TlCuPaSe₃ [Cmcm]; HSE; computed energy gap 2.18 eV
Lu₃O₂F₅ [Pnma]; HSE; computed energy gap 7.29 eV
C₁₅H₁₆N₂O₃S [P1̄]; r²SCAN+rVV10; computed energy gap 3.00 eV
ScMg₂Cu [Cmcm]; r²SCAN; computed energy gap 0.00 eV
LaNi5Ge2 [Immm]; r²SCAN; computed energy gap 0.00 eV
C₈H₇N₉O₈ [P1̄]; HSE; computed energy gap 3.96 eV
CaIn₃Sn [Cmcm]; r²SCAN; computed energy gap 0.00 eV
NaGaUCl₆ [P3̄1c]; HSE; computed energy gap 2.93 eV
TlGaSiO₄ [P6₃]; HSE; computed energy gap 5.36 eV
Li₄CrPaO₆ [C2]; HSE; computed energy gap 4.69 eV
LiCu₂UCl₈ [P1̄]; HSE; computed energy gap 1.58 eV
HfAs2O7 [C2/c]; HSE; computed energy gap 6.01 eV
BaSr₅S₆ [C2/m]; GW (G0W0@r²SCAN); computed energy gap 4.26 eV
brucite Mg(OH)₂; HSE; computed energy gap 6.45 eV
KMgSbTe₃ [P2₁/m]; HSE; computed energy gap 1.48 eV
CaVO₂(PO₄) [P2₁/c]; r²SCAN; computed energy gap 2.65 eV
Sc₅Te₆ [C2/m]; r²SCAN+rVV10; computed energy gap 0.00 eV
Cs₅HBr₄ [I4/mmm]; HSE; computed energy gap 3.82 eV
Mg₃BN₃ [P4/mmm]; GW (G0W0@r²SCAN); computed energy gap 1.87 eV
C₅H₈N₂O₂ [Pnma]; HSE; computed energy gap 3.79 eV
Y₅RuAu₄ [P4/mmm]; r²SCAN; computed energy gap 0.00 eV
ZnGaCl₄ [P1̄]; HSE; computed energy gap 4.24 eV
anorpiment (As₂S₃); HSE; computed energy gap 2.64 eV [experimental value: As2S3 (orpiment, P21/c): band gap = 2.6 eV (approximate)]
CsTmZnS₃ [Cmcm]; r²SCAN+rVV10 (remark: 4f levels left out); computed energy gap 3.06 eV
Rb₂PtSeS [Imm2]; HSE; computed energy gap 2.23 eV
Cs₂BeBr₄ [P2₁/m]; r²SCAN+rVV10; computed energy gap 5.10 eV
CaNbWO₆ [Pc]; HSE; computed energy gap 0.93 eV
Ag₂Ti₄O₉ [C2/m]; HSE; computed energy gap 3.17 eV
K₃GdSb₂O₆ [P3̄m1]; HSE; computed energy gap 3.78 eV
Ce2PuO4Se [P4/mmm]; HSE; computed energy gap 1.24 eV
CuMg2Co3O8 [R3m]; HSE; computed energy gap 1.13 eV
Cs₂Li₃FeO₄ [Ibam]; HSE; computed energy gap 3.88 eV